Computed values

With r2SCAN with HSE06 band edges, we obtain for Re_Al in wurtzite AlN (P63mc) (remark: spin-orbit coupling matters here, and is left out; less sure for a partly filled d or f shell; a charge may not be stable; an unsure finite-size correction; the host's gap may be too narrow) a (4+/3+) thermodynamic transition level above the valence band edge of 0.21 eV and a (4+/3+) thermodynamic transition level below the conduction band edge of 5.39 eV.
With DD-RSH-CAM, we obtain for P_Te in 2H-MoTe2 (remark: may be too deep; this method missed its lab check) a (0/-) thermodynamic transition level above the valence band edge of 0.43 eV and a (0/-) thermodynamic transition level below the conduction band edge of 0.71 eV.
Calculations on B on Si's site next to interstitial C in diamond cubic Si (Fd-3m) (in its lowest form at each charge) with DD-r2SCAN yield a (0/-) thermodynamic transition level above the valence band edge of 1.08 eV, a pressure coefficient of ε(0/-1) − E_V of -12 meV/GPa and a pressure coefficient of the (0/-1) transition level relative to the conduction band, as depth below the CBM of -5 meV/GPa.
With HSE06 hybrid DFT, we obtain for the Mg_Hf–C_O complex in ferroelectric orthorhombic HfO2 (in its lowest form at each charge) (remark: not checked against measurements) a (2+/+) thermodynamic transition level above the valence band edge of 3.57 eV, a pressure coefficient of ε(+2/+1) − E_V of -17 meV/GPa and a pressure coefficient of the (+2/+1) transition level relative to the conduction band, as depth below the CBM of 26 meV/GPa.
Calculations on Hf_C in diamond (C) with HSE06 hybrid DFT (remark: not converged with the cell's size; spin-orbit coupling matters here, and is left out; less sure for a partly filled d or f shell; the host's gap may be too narrow) yield a (0/-) thermodynamic transition level above the valence band edge of 4.93 eV and a (0/-) thermodynamic transition level below the conduction band edge of 0.37 eV.
Calculations on interstitial Cu in a-C:H (36 at.% H) (mean over cells' lowest sites) with r2SCAN meta-GGA (remark: not checked against measurements; the glass is a bond-switching model) yield a (+/0) thermodynamic transition level above the valence band edge of 0.75 eV and a (0/-) thermodynamic transition level above the valence band edge of 2.20 eV.
Calculations on a vacancy of In in zinc-blende InP (F-43m) (net spin 1 μB at charge -2 and 0 μB at charge -3) with HISS (remark: this method missed its lab check) yield a (2-/3-) thermodynamic transition level above the valence band edge of 1.23 eV and a (2-/3-) thermodynamic transition level below the conduction band edge of 0.50 eV.
Calculations on substitutional sulfur on the molybdenum sublattice of an unsupported 2H-MoS2 monolayer at 2% tensile biaxial strain with rev-vdW-DF2 (remark: such values missed their lab check) yield a (+/0) thermodynamic transition level above the valence band edge of -0.23 eV, a (+/0) thermodynamic transition level below the conduction band edge of 1.54 eV, a vacuum-aligned ε(+1/0) of -6.29 eV, a (0/-) thermodynamic transition level above the valence band edge of 1.23 eV, a (0/-) thermodynamic transition level below the conduction band edge of 0.08 eV and a vacuum-aligned ε(0/-1) of -4.83 eV.
With dielectric-dependent range-separated hybrid r2SCAN, we obtain for a freestanding β-phase ZrNCl monolayer with one Zr atom replaced by N (remark: one charge is never the lowest in HSE06 (negative U); such values missed their lab check) a (+/0) thermodynamic transition level above the valence band edge of 2.33 eV, a (+/0) thermodynamic transition level below the conduction band edge of 1.55 eV, a vacuum-aligned ε(+1/0) of -5.64 eV, a (0/-) thermodynamic transition level above the valence band edge of 1.79 eV, a (0/-) thermodynamic transition level below the conduction band edge of 2.09 eV and a vacuum-aligned ε(0/-1) of -6.18 eV.
With r2SCAN+rVV10 with HSE06 band edges, we obtain for Ga_W in 2H-WSe2 (remark: a charge may not be stable; this method missed its lab check) a (2-/3-) thermodynamic transition level above the valence band edge of 1.49 eV and a (2-/3-) thermodynamic transition level below the conduction band edge of 0.01 eV.
Calculations on C_i in sphalerite ZnTe with r2SCAN+rVV10 with HSE06 band edges (remark: a lower state may be missing; spin-orbit coupling matters here, and is left out) yield a (+/0) thermodynamic transition level above the valence band edge of 0.61 eV, a (+/0) thermodynamic transition level below the conduction band edge of 1.72 eV, a (0/-) thermodynamic transition level above the valence band edge of 1.22 eV, a (0/-) thermodynamic transition level below the conduction band edge of 1.10 eV, a (-/2-) thermodynamic transition level above the valence band edge of 2.01 eV and a (-/2-) thermodynamic transition level below the conduction band edge of 0.31 eV.
Calculations on Li_Ga in beta-Ga2O3 (on the Ga site with 6 O neighbours at a mean 2.00 Å, net spin 1 μB at charge -1 and 0 μB at charge -2, in a metastable form at charge -1) with HSE06 hybrid DFT yield a (-/2-) thermodynamic transition level above the valence band edge of 1.36 eV and a (-/2-) thermodynamic transition level below the conduction band edge of 2.85 eV.
Calculations on Sr on Zr's site in monoclinic ZrO2 (P21/c) with DD-RSH-CAM yield a (0/2-) thermodynamic transition level above the valence band edge of 1.98 eV and a (0/2-) thermodynamic transition level below the conduction band edge of 4.31 eV.
With HSE06 hybrid DFT, we obtain for a vacancy of W beside an adatom of H in free-standing monolayer 2H-WS2 (remark: such values missed their lab check) a (+/0) thermodynamic transition level above the valence band edge of 0.30 eV, a (+/0) thermodynamic transition level below the conduction band edge of 2.06 eV, a vacuum-aligned ε(+1/0) of -5.81 eV, a (0/-) thermodynamic transition level above the valence band edge of 1.32 eV, a (0/-) thermodynamic transition level below the conduction band edge of 1.04 eV and a vacuum-aligned ε(0/-1) of -4.79 eV.
With dielectric-dependent range-separated hybrid r2SCAN, we obtain for Se vacancy in freestanding monolayer InSe (remark: such values missed their lab check) a (0/-) thermodynamic transition level above the valence band edge of 2.60 eV, a (0/-) thermodynamic transition level below the conduction band edge of 0.58 eV, a vacuum-aligned ε(0/-1) of -4.35 eV, a (-/2-) thermodynamic transition level above the valence band edge of 3.35 eV, a (-/2-) thermodynamic transition level below the conduction band edge of -0.17 eV and a vacuum-aligned ε(-1/-2) of -3.60 eV.
Calculations on substrate-free 1L 2H-MoSe2 containing an intralayer C interstitial with r2SCAN+rVV10 + spin-orbit coupling (remark: the same atoms are lower as another defect; such values missed their lab check) yield a (+/0) thermodynamic transition level above the valence band edge of -0.13 eV, a (+/0) thermodynamic transition level below the conduction band edge of 1.59 eV and a vacuum-aligned ε(+1/0) of -5.61 eV.
Calculations on interstitial Cr in ScAl7N8 (Cm) (an ordered alloy) with r2SCAN with HSE06 band edges (remark: a lower state may be missing; not converged with the cell's size; less sure for a partly filled d or f shell; the host's gap may be too narrow) yield a (0/-) thermodynamic transition level above the valence band edge of 4.73 eV and a (0/-) thermodynamic transition level below the conduction band edge of 0.61 eV.
With rev-vdW-DF2, we obtain for Se-substitutional P in freestanding ML 1T-HfSe2 (remark: such values missed their lab check) a (+/-) thermodynamic transition level above the valence band edge of -0.21 eV, a (+/-) thermodynamic transition level below the conduction band edge of 0.78 eV and a vacuum-aligned ε(+1/-1) of -5.91 eV.
Calculations on Re-for-W substitution in a freestanding monolayer of WSi2N4 with r2SCAN+rVV10 + spin-orbit coupling (remark: depends on the cell's size; such values missed their lab check) yield a (+/0) thermodynamic transition level above the valence band edge of 1.62 eV, a (+/0) thermodynamic transition level below the conduction band edge of 0.61 eV and a vacuum-aligned ε(+1/0) of -3.60 eV.
With HSE06 hybrid DFT, we obtain for Pt on Si's site in beta-Si3N4 (P63/m) (net spin 0 μB at charge -2 and 1 μB at charge -3) (remark: the spin is unsure) a (2-/3-) thermodynamic transition level above the valence band edge of 3.67 eV and a (2-/3-) thermodynamic transition level below the conduction band edge of 2.10 eV.
With HSE06 hybrid DFT, we obtain for free-standing pentagonal PdS2 ML with N on one S site (remark: a charge is only barely stable; such values missed their lab check) a (+/0) thermodynamic transition level above the valence band edge of 0.08 eV, a (+/0) thermodynamic transition level below the conduction band edge of 2.10 eV and a vacuum-aligned ε(+1/0) of -6.12 eV.
With HSE06 on r2SCAN geometries, we obtain for an Mo atom dissolved interstitially in amorphous AlN (mean over cells' lowest sites) (remark: not checked against measurements; a learned potential made the glass) a (4+/3+) thermodynamic transition level above the valence band edge of 0.72 eV, a (3+/2+) thermodynamic transition level above the valence band edge of 1.30 eV, a (2+/+) thermodynamic transition level above the valence band edge of 1.59 eV and a (+/0) thermodynamic transition level above the valence band edge of 2.15 eV.
With DD-RSH-CAM, we obtain for Mo_Zn in B4 ZnO (remark: less sure for a partly filled d or f shell; the host's gap may be too wide) a (4+/3+) thermodynamic transition level above the valence band edge of 1.12 eV, a (4+/3+) thermodynamic transition level below the conduction band edge of 2.82 eV, a (3+/2+) thermodynamic transition level above the valence band edge of 1.93 eV and a (3+/2+) thermodynamic transition level below the conduction band edge of 2.01 eV.
With HSE06 on r2SCAN geometries, we obtain for an extra Ba atom in organosilicate glass (SiCOH) with one methyl group to each Si (mean over cells' lowest sites) (remark: not checked against measurements; the glass is a bond-switching model) a (2+/0) thermodynamic transition level above the valence band edge of 4.17 eV.
Calculations on interstitial Cr in tetragonal BaTiO3 (P4mm) with r2SCAN with HSE06 band edges (remark: the perfect host is probably unstable at 0 K; a lower state may be missing; less sure for a partly filled d or f shell; a charge may not be stable; the host's gap is unsure) yield a (5+/4+) thermodynamic transition level above the valence band edge of 0.61 eV, a (5+/4+) thermodynamic transition level below the conduction band edge of 2.69 eV, a (4+/3+) thermodynamic transition level above the valence band edge of 0.85 eV and a (4+/3+) thermodynamic transition level below the conduction band edge of 2.46 eV.
With DD-r2SCAN, we obtain for Si on Ga's site next to a vacancy of In in InGaZnO4 (P2/m) (with its cations ordered, in its lowest form at each charge) (remark: not checked against measurements) a (-/2-) thermodynamic transition level above the valence band edge of 1.90 eV, a pressure coefficient of ε(-1/-2) − E_V of -6 meV/GPa and a pressure coefficient of the (-1/-2) transition level relative to the conduction band, as depth below the CBM of 29 meV/GPa.
Calculations on hydrogen adatom on a single layer of MoSi2N4 in vacuum, with no substrate with r2SCAN+rVV10 (remark: such values missed their lab check) yield a (+/-) thermodynamic transition level above the valence band edge of 1.01 eV, a (+/-) thermodynamic transition level below the conduction band edge of 0.89 eV and a vacuum-aligned ε(+1/-1) of -4.46 eV.
With r2SCAN with HSE06 band edges, we obtain for Mo_i in B-Nb2O5 (remark: a lower state may be missing; less sure for a partly filled d or f shell; a charge may not be stable; the host's gap is unsure) a (3+/2+) thermodynamic transition level above the valence band edge of 2.98 eV, a (3+/2+) thermodynamic transition level below the conduction band edge of 1.08 eV, a (2+/+) thermodynamic transition level above the valence band edge of 3.07 eV and a (2+/+) thermodynamic transition level below the conduction band edge of 0.99 eV.
Calculations on Sb on Al's site in alpha-Al2O3 (R-3c) (net spin 0 μB at charge 0 and 1 μB at charge -1) with r2SCAN meta-GGA (remark: this method missed its lab check) yield a (0/-) thermodynamic transition level above the valence band edge of 6.03 eV and a (0/-) thermodynamic transition level below the conduction band edge of 1.12 eV.
With rev-vdW-DF2, we obtain for Hf-substitutional Cr in freestanding ML 1T-HfS2 (remark: depends on the cell's size; such values missed their lab check) a (2+/+) thermodynamic transition level above the valence band edge of -0.37 eV, a (2+/+) thermodynamic transition level below the conduction band edge of 1.59 eV and a vacuum-aligned ε(+2/+1) of -6.89 eV.
With HSE06 hybrid DFT, we obtain for Ba on Ge's site in zinc-blende GeSi (F-43m) (remark: a charge may not be stable; not converged with the cell's size) a (-/2-) thermodynamic transition level above the valence band edge of 0.83 eV and a (-/2-) thermodynamic transition level below the conduction band edge of 0.26 eV.
Calculations on Li_Ga in wurtzite GaN (net spin 3 μB at charge +1 and 2 μB at charge 0) with HSE06 hybrid DFT (remark: the same atoms are lower as another defect; the spin is unsure) yield a (+/0) thermodynamic transition level above the valence band edge of 0.07 eV and a (+/0) thermodynamic transition level below the conduction band edge of 3.14 eV.